DFT results

formula, symmetry, system, method, remark, result
cubic Co₃Si₇, Im-3m, -, PBEsol, -, GH 118.7 GPa; E_Hill 294.0 GPa; elastic constant C11 355.9 GPa; elastic constant C12 102.4 GPa; elastic constant C44 113.7 GPa
trigonal KBa₃Ru₂O₉, P-3m1, -, PBEsol, not the ground state, "near-Fermi-level density of states (DOS, window half-width ≈ 0.4 eV) 0.480 states/eV per atom; spin polarization P close to the Fermi level 44.62 %; highest spin moment of any atom 1.118 Bohr magnetons"
triclinic Pt₇Ni₄, P-1, -, PBEsol, -, ΔHf -0.04 eV/atom
rhombohedral ordered In₀.₅Al₀.₅Te, R3m, -, PBEsol, -, bulk modulus B0 41 GPa
tetragonal Ti₃WAl₂, P4/mmm, "neutral He interstitial defect (Heᵢ), 24-atom supercell", r2SCAN, -, maximum host-atom displacement 0.171 Å
tetragonal TaAu₄, I4/mmm, "Nb replacing Ta (Nb_Ta), sublattice concentration 1/5", r²SCAN+D3(BJ), -, substitution energy E_sub -0.20 eV
monoclinic Sc₆GeS₅, C2/m, "Se replacing S (Se_S) (site 3 of 3), sublattice concentration 1/20", r2SCAN, -, substitution energy E_sub 0.63 eV
monoclinic Cd₂ZnTe₃ (010) surface, Cc, 13.5 Å thick layer, WC, doubtful: it includes the strain energy of another functional's geometry, surface formation energy 0.31 J/m^2
SrCa3Au2O4Cl2, Pm, -, r2SCAN, -, cell volume per atom 19.7 Å^3/atom
monoclinic LaY₅PSb₅, Cm, -, PET-OMat-S (machine-learned potential), -, polycrystalline transverse sound velocity 2.394 km/s; elastic Debye temperature θD 256.8 K
monoclinic Fe₂Co₃Pt₄ (001) surface, C2/m, 15.0 Å thick layer, EAM (force field), -, surface formation energy 2.64 J/m^2
TbNiSb2, P4/nmm, "(100) surface, 8.6 Å film", PBEsol, -, avg. NN distance rNN 2.673 Å; film thickness (nucleus to nucleus) 7.061 Å; shortest nearest-neighbor distance 2.448 Å